First-principles data

[r2SCAN] V₅Zn₂C₃ (R-3m): closest V–C contact distance = 1.97 Å, closest V–Zn contact distance = 2.73 Å
[r2SCAN+rVV10] C14H26CoO6 (P-1): closest H–O contact distance = 0.99 Å, closest H–C contact distance = 1.08 Å, closest C–O contact distance = 1.27 Å, closest Co–O contact distance = 2.00 Å
[r2SCAN+rVV10] Rb₆Au₃BrCl₂ (C2/m): closest Rb–Cl contact distance = 3.28 Å, closest Rb–Br contact distance = 3.37 Å, closest Rb–Au contact distance = 3.38 Å
[r2SCAN] LiTlPbF6 (P312): closest Li–F contact distance = 2.05 Å, closest Tl–F contact distance = 2.17 Å, closest Pb–F contact distance = 2.47 Å
[r2SCAN+U] TiV3Sb2(PO4)6 (P1): closest P–O contact distance = 1.50 Å, closest V–O contact distance = 1.90 Å, closest Ti–O contact distance = 1.97 Å, closest Sb–O contact distance = 2.08 Å
[r2SCAN] K3NdSi2O7 (P63/mcm): closest Si–O contact distance = 1.62 Å, closest Nd–O contact distance = 2.34 Å, closest K–O contact distance = 2.77 Å
[r2SCAN+U] PbCoHBP2O9 (P-1): closest H–O contact distance = 0.96 Å, closest B–O contact distance = 1.46 Å, closest P–O contact distance = 1.52 Å, closest Co–O contact distance = 2.04 Å, closest Pb–O contact distance = 2.48 Å
[r2SCAN] Cs2Pu3O8(TeO3)2 (P-1): closest Pu–O contact distance = 1.77 Å, closest Te–O contact distance = 1.85 Å, closest Cs–O contact distance = 3.03 Å
[r2SCAN] Y₂GaP (Cmcm): shortest Ga–Ga bond length = 2.57 Å, closest Y–P contact distance = 2.73 Å
[r2SCAN] Sc₃GeC (Cmcm): closest Sc–C contact distance = 2.29 Å, closest Sc–Ge contact distance = 2.86 Å
[r2SCAN+U+rVV10] NiTa₂F₁₂ (P-1): closest Ta–F contact distance = 1.84 Å, closest Ni–F contact distance = 1.99 Å
[r2SCAN+U] kieserite-type MnSeO₄·H₂O: closest H–O contact distance = 0.99 Å, closest Se–O contact distance = 1.64 Å, closest Mn–O contact distance = 2.11 Å
[r2SCAN+rVV10] LiHgOCl (Pmma): closest Li–O contact distance = 2.02 Å, closest Hg–O contact distance = 2.05 Å, closest Li–Cl contact distance = 2.39 Å
[r2SCAN] Hf₂FeIn (P4/mmm): closest Hf–Fe contact distance = 2.75 Å, closest Hf–In contact distance = 3.08 Å
[r2SCAN] LaNiIrSnP (P4/nmm): closest Ni–P contact distance = 2.32 Å, closest Ir–Sn contact distance = 2.63 Å, closest La–Ni contact distance = 3.07 Å
[r2SCAN] SrCa₂(TeO₃)₃ (P2₁): closest Te–O contact distance = 1.85 Å, closest Ca–O contact distance = 2.24 Å, closest Sr–O contact distance = 2.52 Å